Calculated properties

r2SCAN predicts that a Ga atom (neighbours O at 1.86, 1.87, 1.89 and 2.18 Å; H at 1.72 Å; nearest metal Ga at 2.87 Å; 1.72 Å from the defect) at an O vacancy holding one H (charge -1; as H on metal; the missing O was bonded to 2 Ga and 1 Zn; nearest metals Ga at 1.8 Å, Ga at 1.9 Å, Ga at 3.1 Å, Ga at 3.1 Å and Zn at 3.3 Å) in amorphous Ga-Zn oxide (Ga:Zn = 2:1) (remark: such values missed their lab check; a learned potential made the glass; metals trap two of the electrons) has a quadrupole coupling C_Q of ⁷¹Ga of 13.5 MHz and a field-gradient asymmetry η of 0.26.